Pt$_2$SSe$_2$Te (space group P3m1, No. 156), sheet, 1L nanosheet / PW91 (remark: doubtful: it includes the strain energy of another functional's geometry) / formation energy -0.32 eV atom⁻¹
ordered Nb$_{0.5}$Ta$_{0.5}$Si (space group Pmm2, No. 25), Ga substituting for Si (next to 2 Nb, 6 Si and 4 Ta), 6.25% Ga substitution / GGA-PBEsol / lattice constant a 3.232 angstrom / b 3.990 angstrom / unit-cell parameter c 4.854 angstrom / avg. dopant–NN distance (12 neighbors) 2.840 angstrom / volumetric strain based on volume per atom 0.099 %
C, substitutional F impurity in a sheet, substituted fraction x = 1/32 / HSE06+D3(BJ) (remark: doubtful) / calculated largest energy gap near the Fermi level 0.452 eV / M$_{tot}$ per cell 0.000 μ_B / largest local magnetic moment (spin contribution) 0.000 μ_B
PtIr (space group R-3m, No. 166), neutral missing Pt atom, 32-atom simulation cell / r²SCAN / mean radial shift ⟨Δr⟩ of the defect's first neighbours (negative if inward) -0.057 angstrom / maximum atomic displacement in the host lattice 0.107 angstrom